Simulation summary

CGe4Si3Sn2 (R3m), at 4 GPa; rev-vdW-DF2; calculated bandgap: 0.00 eV
B2NAs (P-6m2); DFT-LDA (remark: doubtful: the cell is unstable against strain in DFT); shear modulus (VRH average): 17.74 GPa; Young's modulus E in the Hill approximation: 50.05 GPa; c11: 322.5 GPa; c12: 317.6 GPa; c13: 2.79 GPa; c33: 44.17 GPa
AlCuTe2 (P3m1), (0001)-plane biaxial strain: -3%, cell clamped out of plane; DFT (PBE); lowest zone-center optical phonon frequency (negative if imaginary): 32.45 cm^-1
N6Nb5Ta (P-6m2), at 20 GPa; DFT (PBEsol); D(E) averaged from about 0.4 eV below to about 0.4 eV above E_F: 0.197 states/eV per atom